Computed values

| crystal | system | method | remark | defect-induced initial-state O 1s core-level shift for one atom 2.9 Å from the defect center [eV] | defect-induced initial-state O 1s core-level shift for one atom 3.0 Å from the defect center [eV] | initial-state Si 2p core-level shift (CLS) in binding energy due to the defect for a single atom at 3.1 Å from its centre (lower in value of 2 inequivalent sites there) [eV] | defect-induced chemical shift of the silicon 2p binding energy (initial state, one atom, higher-valued of 2 environments at 3.1 Å from the defect centre) [eV] | defect-induced initial-state Si 2p core-level shift for one atom 3.3 Å from the defect center [eV] | defect-induced initial-state O 1s core-level shift for one atom 3.4 Å from the defect center [eV] |
|---|---|---|---|---|---|---|---|---|---|
| SiO2 on Si(110) (model 2) | O dangling bond (backed by one Si) (charge -1; 3.6 Å into the amorphous SiO2 from the interface; nearest its centre are O at 0.0 Å, Si at 1.5 Å and O at 2.7 Å) in a stack | PBEsol on HSE06 geometries | atoms' shifts narrowly missed their lab check; one small model of the interface | -0.86 | -0.85 | -0.84 | -0.69 | -0.93 | -0.75 |